## MoPt2-type VPt2, (1 1 0) slab
r2SCAN meta-GGA results
surface energy: 2.06 J/m2

## KW19N30 [Amm2], (1 0 0) slab
r2SCAN meta-GGA results
surface energy: 0.23 J/m2

## HfAuIn [F-43m], (331) surface
r2SCAN meta-GGA results
remark: may be polar
surface energy: 1.69 J/m2

## Li3Ca2PN4 [P21], (1 0 -1) slab
r2SCAN meta-GGA results
surface energy: 0.97 J/m2

## Mn3H13P7O17 [P1], (001) surface
r2SCAN+U+rVV10 results
surface energy: 0.05 J/m2

## HfTa3Co2 [Fmm2], (101) surface, no spin
r2SCAN meta-GGA results
surface energy: 2.77 J/m2

## Nd2Ni2In [Cmmm], (111) surface, no spin
r2SCAN meta-GGA results
surface energy: 1.07 J/m2

## LaYN2 [Pna21], (1 0 0) slab
r2SCAN meta-GGA results
surface energy: 1.09 J/m2

## trigonal HfMo2O8 [P-31c], (0001) slab
r2SCAN+U results
surface energy: 0.13 J/m2

## Cs2TeO4 [Pnma], (001) surface
r2SCAN+rVV10 results
surface energy: 0.30 J/m2

## CaP2O6N2H6 [P-3], (01-11) slab
r2SCAN+rVV10 results
surface energy: 0.47 J/m2

## CoNiGaGe2 [P3m1], (01-11) slab, non-spin-polarized
DFT (PBEsol) results
surface energy: 1.12 J/m2

## NaSr5Zn6O12 [Pmn21], (1 0 1) slab
r2SCAN meta-GGA results
surface energy: 0.85 J/m2

## Fe3NiAl4 [P4/mmm], (1 1 3) slab
r2SCAN meta-GGA results
surface energy: 2.12 J/m2

## CaTiN2 [Cmc21], (0 1 0) slab
r2SCAN meta-GGA results
surface energy: 1.26 J/m2

## ZnMoN2 [P63mc], (20-23) surface
r2SCAN meta-GGA results
remark: may be polar
surface energy: 2.15 J/m2

## Al3F11 [P21/c], (0 0 1) slab
r2SCAN meta-GGA results
remark: may be polar
surface energy: 2.73 J/m2

## GeB31CN31 [R3m], (01-12) slab
r2SCAN meta-GGA results
remark: may be polar
surface energy: 2.78 J/m2

## Ni9Al2O12 [C2/m], (1 1 2) slab
r2SCAN+U results
surface energy: 1.59 J/m2

## Nb3Zn [P4/nmm], (0 0 1) slab
r2SCAN meta-GGA results
surface energy: 1.14 J/m2

## Sc4SiN3 [P63/mmc], (10-11) slab
r2SCAN+rVV10 results
surface energy: 1.92 J/m2

## LaYI3Br3 [R3], (0001) slab
r2SCAN meta-GGA results
surface energy: 0.02 J/m2

## Zn27Se26 [F-43m], (110) surface
r2SCAN meta-GGA results
surface energy: 0.38 J/m2

## Zr7Nb6N15 [C2/m], (1 0 1) slab
r2SCAN meta-GGA results
surface energy: 1.65 J/m2

## TaNb4S4 [R3m], (01-18) slab
r2SCAN meta-GGA results
surface energy: 1.29 J/m2

## La2Hf [I4/mmm], (0 0 1) slab
r2SCAN+rVV10 results
surface energy: 0.74 J/m2

## K4Cu2Te2S [I-42m], (110) surface
r2SCAN meta-GGA results
remark: perhaps lowered by a distortion
surface energy: 0.15 J/m2

## UO2(SO4) [C2/m], (001) surface
r2SCAN+rVV10 results
surface energy: 0.07 J/m2

## Li3La8CuNb4O24 [P-1], (1 1 -1) slab
r2SCAN meta-GGA results
surface energy: 0.90 J/m2

## Y2RhCuAs2 [Pmmn], (1 2 1) slab
r2SCAN meta-GGA results
surface energy: 1.11 J/m2

## Ti2ZnN [C2/m], (0 0 1) slab
r2SCAN meta-GGA results
surface energy: 1.36 J/m2

## Ir3Sb3Te8 [Cmcm], (0 1 0) slab
r2SCAN meta-GGA results
surface energy: 0.05 J/m2